Simulation summary

| Compound | Space group | Theory | Theoretical smallest direct gap [eV] | Bandgap calculated with spin–orbit coupling (SOC) [eV] |
|---|---|---|---|---|
| Cs4KAu5 | P4/mmm | r2SCAN meta-GGA | 1.49 | 0.71 |